DFT results

formula, space group, functional, remark, result
VOF3, Pca21, HSE06, -, calculated least direct gap 5.03 eV; calculated band gap with spin-orbit coupling 5.03 eV
LiNd4AgO8, "Cmmm, orthorhombic", HSE06, 4f levels left out, calculated least direct gap 2.47 eV
CrW3(PO4)6, P1, HSE06, -, calculated least direct gap 1.55 eV
1T-VSeS, -, HSE06, -, calculated least direct gap 0.94 eV
TlPmGeS4, "P2_1/m, monoclinic", HSE06, 4f levels left out, calculated least direct gap 2.98 eV; calculated band gap with spin-orbit coupling 2.82 eV; calculated least direct gap with spin-orbit coupling 2.92 eV
MgPaF6, "I4/m, tetragonal", HSE06, -, calculated least direct gap 3.90 eV
Pb2TeO6, "P-31c, trigonal", HSE06, -, calculated least direct gap 2.65 eV; calculated band gap with spin-orbit coupling 2.15 eV; calculated least direct gap with spin-orbit coupling 2.61 eV
Tl3CaCd2F9, "P-3m1, trigonal", r2SCAN, -, calculated least direct gap 4.68 eV; calculated band gap with spin-orbit coupling 4.48 eV
Ag3HgBr2F6, "C2/m, monoclinic", r2SCAN, -, calculated least direct gap 0.13 eV; calculated band gap with spin-orbit coupling 0.12 eV
MgTiO(BO3), "P2_1/c, monoclinic", HSE06, -, calculated least direct gap 2.94 eV
Sr2MgBiSb, "Cmc2_1, orthorhombic", r2SCAN+rVV10, -, calculated least direct gap 1.28 eV; calculated band gap with spin-orbit coupling 0.67 eV
AgMgBr4, "P-1, triclinic", HSE06, -, calculated least direct gap 1.19 eV
Sr2PdNpO6, C2/m, HSE06, -, calculated least direct gap 2.58 eV
Li3Al2CrO6, "C2/m, monoclinic", HSE06, -, calculated least direct gap 5.80 eV
SrCu2SeS, "Cmcm, orthorhombic", HSE06, -, calculated least direct gap 0.24 eV; calculated band gap with spin-orbit coupling 0.21 eV; calculated least direct gap with spin-orbit coupling 0.21 eV
AgBrCl2, "R-3m, rhombohedral", HSE06, -, calculated least direct gap 1.68 eV; calculated band gap with spin-orbit coupling 1.63 eV
LiTl2MoCl6, "R-3m, rhombohedral", HSE06, -, calculated least direct gap 3.48 eV
Na2PtCl2F4, C2/m, HSE06, -, calculated least direct gap 3.70 eV; calculated band gap with spin-orbit coupling 3.69 eV; calculated least direct gap with spin-orbit coupling 3.69 eV
TlIrTeO6, Imma, HSE06, -, calculated least direct gap 1.34 eV
Ac(OH)2Cl, Pnma, HSE06, -, calculated least direct gap 6.43 eV; calculated band gap with spin-orbit coupling 6.34 eV; calculated least direct gap with spin-orbit coupling 6.34 eV
Sr8Sb4OF2, "I4/mmm, tetragonal", r2SCAN+rVV10, -, calculated least direct gap 1.31 eV; calculated band gap with spin-orbit coupling 1.14 eV
Cs2HgBr4, P21/c, HSE06, -, calculated least direct gap 3.66 eV; calculated band gap with spin-orbit coupling 3.56 eV; calculated least direct gap with spin-orbit coupling 3.56 eV
BaFe(SeO4)2, "P-1, triclinic", HSE06, -, calculated least direct gap 2.89 eV
Cs3Ag2HgF9, "P-3m1, trigonal", HSE06, -, calculated least direct gap 0.24 eV